hexagonal BiMg$_{15}$ (space group P$\bar{6}$m2, hexagonal), lithium-on-magnesium substitution (site 2 of 5), 1 out of 30 by HSE → density of electronic states g(E) within roughly 0.4 eV on either side of the Fermi level 0.356 states/eV per atom
MgGaVS3Se (space group Cm) by HSE → theoretical energy gap 2.12 eV
monoclinic SnZrSr$_2$O$_6$ (space group P2$_1$/c, monoclinic) by GGA-PBEsol (remark: doubtful) → reciprocal of the direction-averaged inverse hole effective mass 2.496 m₀
tetragonal Ir$_2$ZrCa (space group P4/mmm, tetragonal), neutral calcium on the zirconium site, calculated in a cell of 32 atoms by HSE → density of electronic states g(E) within roughly 0.4 eV on either side of the Fermi level 0.295 states/eV per atom
monoclinic Al$_8$Mo$_3$ (space group C2/m, monoclinic), (100) surface plane, t$_{film}$ = 9.0 Å by HSEsol → density of electronic states g(E) within roughly 0.2 eV on either side of the Fermi level 0.349 states/eV per atom
orthorhombic Al$_2$YLaO$_6$ (space group Imm2, orthorhombic), neutral vacant aluminum site, 40-atom simulation cell, with respect to the elemental phases by GGA-PBEsol → E$_{form}$ 12.32 eV
rhombohedral Th$_2$S$_2$SeH$_2$ (space group R$\bar{3}$m, rhombohedral) by optB86b-vdW (remark: doubtful: it includes the strain energy of another functional's geometry) → formation energy -1.55 eV/atom
cubic PtIrSi (space group F$\bar{4}$3m, cubic) by r²SCAN → formation energy -0.73 eV/atom
tetragonal Zn$_2$NiSc$_3$ (space group P4/mmm, tetragonal), (101) surface plane, t$_{film}$ = 12.3 Å by r²SCAN → surface energy per unit area 1.57 J m-2
hexagonal Ga$_2$CuAuO$_4$ (space group P$\bar{6}$m2, hexagonal) by mBEEF → theoretical energy gap 0.49 eV
Ba4IrCuZn2 (space group P-6m2), neutral Ba vacancy (next to 3 Ir and 3 Zn), 32-atom cell, from the pure elements by r2SCAN+SOC (remark: doubtful: it includes the strain energy of another functional's geometry) → E$_{form}$ 2.23 eV
Li4ZnN2 (space group R-3m), (11-20) surface, 5.4 Å film by PET-OMAD-S+D3(BJ) (machine-learned potential) → surface energy per unit area 1.36 J m-2
rhombohedral Pd$_3$S$_2$ (space group R32, rhombohedral), (10$\bar{1}$1) surface plane, t$_{film}$ = 17.5 Å by r²SCAN → workfunction 4.89 eV
rhombohedral PtTe (space group R$\bar{3}$m, rhombohedral) by rev-vdW-DF2 → density of electronic states g(E) within roughly 0.4 eV on either side of the Fermi level 0.456 states/eV per atom
orthorhombic Ga$_5$Rh$_6$Sc (space group Cmmm, orthorhombic), (010) surface plane, t$_{film}$ = 19.2 Å by HISS → workfunction 4.97 eV
monoclinic PVS$_4$ (space group C2/m, monoclinic), 2D sheet, 2-layer-thick film by HSE06+D3(BJ) → largest single-site spin moment (m$_{max}$) 1.884 Bohr magnetons
tetragonal AuMgBa (space group P4/nmm, tetragonal), (101) surface plane, t$_{film}$ = 11.9 Å by GGA-PBEsol → density of electronic states g(E) within roughly 0.2 eV on either side of the Fermi level 0.768 states/eV per atom
CsKTeCl4I2 (space group I-4m2) by HSE → theoretical energy gap 2.24 eV
hexagonal ZrSe$_2$ (space group P6$_3$mc, hexagonal), 2D sheet, 3-layer-thick film by LDA → cleavage energy 0.20 J m-2
double perovskite CoSr$_2$TeO$_6$, manganese-on-cobalt substitution, 1 out of 4 by CAM-B3LYP → theoretical widest DOS gap near the Fermi level E$_F$ 5.304 eV, theoretical E$_{gap}$ (HOMO-LUMO) 5.304 eV, net spin magnetisation per cell 14 Bohr magnetons, largest single-site spin moment (m$_{max}$) 4.364 Bohr magnetons
hexagonal IrMg$_3$Ca$_2$ (space group P6$_3$/mmc, hexagonal) by GGA-PBEsol (remark: without LO-TO splitting) → highest-frequency Γ mode without LO–TO splitting 366 cm-1
cubic Zn$_4$MnZr (space group F$\bar{4}$3m, cubic) by LDA → bulk modulus 146 GPa
orthorhombic ordered ZrBr$_{2.5}$Cl$_{0.5}$ (space group Amm2, orthorhombic), titanium-on-zirconium substitution, 1 out of 8 by rVV10 (remark: doubtful) → energy of substitution 0.34 eV
tetragonal TiTe (space group I4$_1$md, tetragonal), neutral interstitial nitrogen atom, calculated in a cell of 36 atoms by r²SCAN → largest displacement magnitude among host-lattice atoms 0.230 angstrom